Simulation summary

crystal  case  method  remark  result
AlN (aluminium nitride)  N-Ge pair (N_{i}–Ge_{Al}), charge state +1, total spin 1/2, point group approx. Cs  PBEsol on HSE06 geometries  -  net spin on all the Al atoms 0.08 electrons; net spin on all the Ge atoms 0.00 electrons; net spin on all the N atoms 0.92 electrons
corundum (aluminum(III) oxide)  O-Hf pair (O_{i}–Hf_{Al}), spin-1/2 center with charge 0 and roughly C1 symmetry  DD-PBE0 on HSE06 geometries  this charge is never the stable one  net spin on all the Al atoms -0.02 electrons; net spin on all the Hf atoms 0.02 electrons; net spin on all the O atoms 1.01 electrons